DFT results

Crystal & Space group & Case & Method & Result \\
\hline
galena (lead(II) sulfide) & - & Sb dopant on a S site (SbS), sublattice concentration 1/16 & PBE & lattice constant a 6.032 Å; mean distance from the doped site to its 6 nearest neighbours 3.100 Å; change in volume per atom 1.207 % \\
Ir2Si2Th & P4/nmm, tetragonal & neutral Ir vacancy (VIr) (4-fold site), 30-atom host supercell & r²SCAN & mean outward shift of the defect site's first shell of neighbours -0.035 Å; largest shift of a host atom 0.080 Å \\